Compound & Symmetry & Case & Method & ⟨d$_{NN}$⟩ [Å] & d$_{min}$(Cd–first shell) [Å] & Longest center-to-vertex distance in the Cd coordination polyhedron [Å] \\
\hline
CdMgZn2Se4 & P-42m & +2.4% biaxial strain in the (110) plane, other dimensions held & GGA-PBE & 2.570 & 2.697 & 2.709 \\